Computed values

According to r²SCAN+rVV10, a vacuum-separated Hf0.5Zr0.5O2 (101) slab containing 8 cation planes and constructed from the non-centrosymmetric orthorhombic structure (space group Pca2_1) (polarization along c, alternating Hf and Zr planes, 3 O per 37 Å² cell on each surface replaced by 2 F each) (remark: not checked against measurements; it may have no barrier to the lower form; only metastable) has a Δd_7,8/d_bulk (cation layers counted from the positive-polarization face) of 0.5 %.